Q: What does DFT-r2SCAN give for AgVS2 in P63/mmc, hexagonal?
A: The largest spin magnetic moment in an atom-centered sphere is 0.84 μ_B.

Q: What does r2SCAN+rVV10 give for BaTaNbS6 in P3?
A: The cell volume per atom is 24 Å3/atom.

Q: What does DFT-r2SCAN give for ordered Cs0.5Na0.5OsO4 in P-3m1, trigonal?
A: The occupation n_5p per Cs atom is 6.0, the cesium 5p band centre (filled states only, valence band top at zero) is -8.43 eV, the occupation n_5d per Os atom is 4.8, the osmium 5d band centre (filled states only, valence band top at zero) is -7.51 eV, the occupation n_2p per O atom is 4.7 and the oxygen 2p band centre (filled states only, valence band top at zero) is -5.04 eV.

Task: estimate the DFT-HSE06 result for CuGeF6 in P21/c, monoclinic.
Answer: maximum absolute site-projected moment within Cu spheres 0.85 μ_B

Q: What does DFT-r2SCAN give for BaB4O6F2 in P21/c, monoclinic?
A: The average volume of barium atoms by Bader partitioning is 23.8 Å³, the average volume of boron atoms by Bader partitioning is 1.3 Å³, the average volume of oxygen atoms by Bader partitioning is 14.4 Å³ and the average volume of fluorine atoms by Bader partitioning is 14.6 Å³.

Task: estimate the r2SCAN+rVV10 result for Zn2PaBr8 in C2/m, monoclinic.
Answer: Vzz(Zn) -1.59 ×10²¹ V/m², EFG asymmetry (Zn) 0.65, magnitude of CQ(Zn) 4.69 MHz and max. NQR freq. (Zn) 1.31 MHz

Task: estimate the DFT-r2SCAN result for K3(AsF6)Cl2 in C2/m, monoclinic.
Answer: CBM effective mass 1.20 m₀

Q: What does DFT-r2SCAN give for TiMo3 in Immm, orthorhombic?
A: The PDOS(EF) of titanium 3d orbitals per eV per atom of Ti is 0.75 and the PDOS(EF) of molybdenum 4d orbitals per eV per atom of Mo is 0.44.

Q: What does r2SCAN+rVV10 give for NaUO3Cl in P21/m?
A: The average volume of sodium atoms by Bader partitioning is 9.0 Å³, the average volume of uranium atoms by Bader partitioning is 15.0 Å³, the average volume of oxygen atoms by Bader partitioning is 15.6 Å³ and the average volume of chlorine atoms by Bader partitioning is 34.4 Å³.

Q: What does DFT-r2SCAN give for CaCd2In in Cmcm?
A: The Vzz(In) is 5.41 ×10²¹ V/m², the EFG asymmetry (In) is 0.34, the magnitude of CQ(In) is 101 MHz and the max. NQR freq. (In) is 16.7 MHz.

Task: estimate the DFT-r2SCAN result for Ac4Re6O19 in I23, cubic.
Answer: total magnetic moment per atom 0.0 μB per atom

Task: estimate the DFT-r2SCAN result for NbNi2B2 in I4/mmm, tetragonal.
Answer: avg. Bader charge (Nb) 1.58 e, avg. Bader charge (Ni) -0.15 e and avg. Bader charge (B) -0.63 e

Q: What does r2SCAN+U give for MnUO4 in Imma, orthorhombic?
A: The depth of the other spin channel's band edge below the valence band maximum is 1.47 eV and the E_CBM(opposite spin) − E_CBM is 0.11 eV.

Q: What does r2SCAN+U shifted to the HSE06 gap give for CoSnTeO6 in P-31c, trigonal?
A: The refractive index perpendicular to the c axis at 589 nm is 2.05 and the refractive index for 589 nm light polarised parallel to the c-axis is 1.98.

Task: estimate the r2SCAN+rVV10 result for RbLaHgSe3 in Cmcm, orthorhombic.
Answer: energy above the convex hull 0.0 meV per atom, energy of cohesion 3.80 eV per atom, mass density 5.85 g cm⁻³ and E_form (SOC) -1.493 eV per atom

Q: What does DFT-r2SCAN give for ErNi2Ge2 in I4/mmm, tetragonal (remark: 4f levels left out)?
A: The calculated band gap is 0.0 eV.

Q: What does DFT-r2SCAN give for Sc2Mg5In in Amm2?
A: The compression modulus is 51 GPa.

Q: What does DFT-r2SCAN give for MnRh4Zn3 in Pmmm, orthorhombic?
A: The PDOS(EF) of manganese 3d orbitals per eV per atom of Mn is 0.55, the PDOS(EF) of rhodium 4d orbitals per eV per atom of Rh is 0.76 and the PDOS(EF) of zinc 3d orbitals per eV per atom of Zn is 0.019.

Q: What does r2SCAN shifted to the HSE06 gap give for Ca3Hf3WN8 in R-3m, rhombohedral?
A: The refractive index perpendicular to the c axis at 589 nm is 3.37 and the refractive index for 589 nm light polarised parallel to the c-axis is 2.92.

Q: What does DFT-r2SCAN give for Pt12Al3Sb in P4/mmm, tetragonal?
A: The mean ε2 over 800–2500 nm (interband only, no Drude term) is 27.

Task: estimate the DFT-r2SCAN result for Cr3Al2B2 in Cmmm.
Answer: compression modulus 160 GPa

Q: What does r2SCAN shifted to the HSE06 gap give for elpasolite Rb2NaAlF6 in Fm-3m?
A: The refractive index extrapolated to infinite wavelength is 1.42, the high-frequency dielectric constant is 2.03, the index of refraction at 589 nm is 1.43, the Abbe number Vd is 120, the photon energy hν at the 1 per micron onset of direct absorption is 9.82 eV and the calculated excess of the optical onset over the energy gap is 0.36 eV.

Task: estimate the r2SCAN + spin-orbit coupling result for Cs2BaP2O6 in R-3m, rhombohedral.
Answer: VB spin splitting 0.00 meV, spin-splitting coefficient αVB 0.00 eV Å, conduction-electron spin splitting 0.00 meV and spin-splitting strength α in the conduction band 0.00 eV Å

Q: What does DFT-r2SCAN give for Cu2HfAl in P63/mmc, hexagonal?
A: The DOS(EF) is 0.31 per eV per atom.

Q: What does DFT-r2SCAN give for Y3NiRh2 in P4/mmm?
A: The compression modulus is 106 GPa.

Task: estimate the DFT-r2SCAN result for BaAu5Sn2 in Immm, orthorhombic.
Answer: PDOS(EF) of barium 5d orbitals per eV per atom of Ba 0.39, PDOS(EF) of gold 5d orbitals per eV per atom of Au 0.086, PDOS(EF) of tin 5s orbitals per eV per atom of Sn 0.079 and PDOS(EF) of tin 5p orbitals per eV per atom of Sn 0.59

Q: What does r2SCAN+rVV10 give for C36H16N4O2 in P-1?
A: The B/G is 2.76, the longitudinal wave velocity is 3.66 km/s, the transverse speed of sound is 1.81 km/s, the average sound velocity is 2.03 km/s, the Debye temperature (ΘD) is 287 K and the κ_min is 0.92 W/m·K.

Q: What does DFT-r2SCAN give for HfNb2Ge2 in P4/mbm, tetragonal?
A: The DOS(EF) is 0.23 per eV per atom.

Task: estimate the DFT-r2SCAN result for HfPdCu in I4mm, tetragonal.
Answer: electronic density of states N(EF) with SO coupling 0.36 per eV per atom

Q: What does DFT-r2SCAN give for Ba3Pd2Ag2Zn4 in P-3m1, trigonal?
A: The DOS(EF) is 0.34 per eV per atom.

Task: estimate the DFT-r2SCAN result for SrMgRh in Pnma.
Answer: occupation n_4d per Rh atom 9.1 and mean energy of the filled rhodium 4d states measured from the Fermi level -1.48 eV

Task: estimate the DFT-r2SCAN result for LaHfTiIr2 in I-4m2, tetragonal (remark: metallic, and in good metals electrons carry most of the heat).
Answer: B/G 4.69, longitudinal wave velocity 3.91 km/s, transverse speed of sound 1.59 km/s, average sound velocity 1.80 km/s, Debye temperature (ΘD) 194 K and κ_min 0.51 W/m·K